r2SCANh predicts that Ti₇Ta₄O₂₄ (Pmmm, orthorhombic) has a calculated Eg^dir of 2.94 eV, a calculated band gap with SOC of 2.94 eV, a D_calc of 6.20 g/cm^3 and an energy above the convex hull of competing phases of 63 meV/atom.
r2SCAN meta-GGA predicts that BaSrCu₄O₈ (Cmmm, orthorhombic) (temperature: 300) has a r2SCAN BTE lattice thermal conductivity along c at 300 K of 3.04 W/mK.
r2SCAN+D4 gives HfSi₂As₂S₂ (P3̄m1, trigonal) an atomic volume of 23 A^3/atom.
r2SCAN meta-GGA gives Sc₂BeB₃ (P6/mmm, hexagonal) a D_calc of 3.33 g/cm^3, an energy above the convex hull of competing phases of 86 meV/atom, a cohesive energy Ec of 5.70 eV/atom and a Fermi-level density of states of 0.35 per eV per atom.
r2SCAN+U predicts that Li₂NiO₃ (C2/m, monoclinic) has an atomic volume of 8 A^3/atom.
r2SCAN meta-GGA predicts that Ca₂Pt₉In₂Ga₆ (R3̄m, rhombohedral) has an enthalpy of formation of -0.8 eV/atom.
r2SCAN+rVV10, from the optical spectrum gives BaCuPH (P4/nmm) an intraband plasma energy ħω_p of 3.42 eV.
r2SCAN+rVV10 predicts that PbReO4F (P-1) has a net spin moment of 0.0 μ_B/atom.
r2SCAN+U gives ZrV₃O₈ (Pc, monoclinic) a bulk modulus of 208 GPa.
r2SCAN meta-GGA gives Mo2Si (P6222) a net spin moment of 0.0 μ_B/atom.
r2SCAN+U gives MgVO2 (R-3m) (remark: without scattering by spins) a lattice thermal conductivity along the a axis at 300 K from the Boltzmann transport equation with r2SCAN+U of 33.14 W/mK, a b-axis κL at 300 K from the phonon BTE with r2SCAN+U of 33.14 W/mK, a phonon thermal conductivity in the c direction at 300 K from the BTE with r2SCAN+U force constants of 19.76 W/mK, a r2SCAN+U Boltzmann-transport lattice thermal conductivity κl along the highest-κ direction at 300 K of 33.14 W/mK and a directionally averaged isotopically pure lattice thermal conductivity κ_lat at 300 K from the Boltzmann transport equation with r²SCAN+U of 29.97 W/mK.
r2SCAN+rVV10 predicts that Os₃O₆Br₄ (Pmmm, orthorhombic) has an atomic volume of 18 A^3/atom.
r2SCAN+U predicts that Ba₂SrY₂Cu₂PtO₁₀ (C2/m, monoclinic) has a maximum local magnetic moment of 0.64 μB, a magnetic polarization J of 0.00 T and a min(E_non-FM) − EFM of -3 meV per magnetic atom.
r2SCAN+U gives KSrIrWO₆ (F4̄3m, cubic) (remark: without LO-TO splitting) an ω_max(Γ) of 870 cm-1.
r2SCANh predicts that CdGaAlSiAs4 (P-421m) has an atomic volume of 23 A^3/atom.
r2SCAN+rVV10 gives the (13-41) surface of RbHg3Cd3GeAs3S12 (R3) (remark: perhaps lowered by a distortion) a surface energy per unit area of 0.6 J/m^2.
r2SCAN with independent particles and G0W0's gap, where absorption reaches 1 per μm predicts that AlSbO4 (Cmm2) (gap: G0W0, wavelength: 589, thickness: 500) (remark: 2.29 eV above the gap) has a photon energy at α = 1 × 10⁴ cm⁻¹ of 4.63 eV.
Boltzmann equation in the hybrid HSE06 predicts that tungsten dioxide (P2₁, monoclinic) (temperature: 300) has a mean phonon thermal conductivity at 300 K from Boltzmann transport with the HSE06 hybrid functional of 31.76 W/mK, a smallest principal value of the HSE06 BTE lattice thermal conductivity tensor at 300 K of 26.20 W/mK, a max-to-min anisotropy ratio of the phonon thermal conductivity at 300 K from HSE06 BTE calculations of 1.46, an average fractional linewidth Γ/ω at T = 300 K from the HSE06 phonon BTE of 0.49 % and a relative coherence contribution to the lattice thermal conductivity at 300 K (BTE, HSE06) of 0.47 %.
r2SCAN, from the Fermi surface predicts that Ag₃Zn₅Al₃ (P3m1, trigonal) has a ⟨ωp⟩ of 6.13 eV.
r2SCAN meta-GGA gives Cu2ZnMn5Te8 (P-4m2) a shear modulus G of 11 GPa and a Young's modulus of 32 GPa.
HSE06 hybrid DFT gives Rb₂Cu₂TiS₄ (P4₂/mcm, tetragonal) a net spin moment of 0.0 μ_B/atom.
r2SCAN meta-GGA predicts that Pd₃SnO₈ (P2, monoclinic) has an atomic volume of 11 A^3/atom.
r2SCAN+rVV10 predicts that a (112̄2)-oriented surface of Mo₂Tc (P3̄m1, trigonal) has a surface energy per unit area of 3.5 J/m^2.
r2SCAN with independent particles and HSE06's gap, at 589 nm predicts that lutetium borate (P6̄2c, hexagonal) (gap: HSE06, wavelength: 589, thickness: 500) has a sub-direct-gap refractive index n(589 nm) of 1.75 and a refractive-index anisotropy Δn at 589 nm (when below the direct energy gap) of 0.014.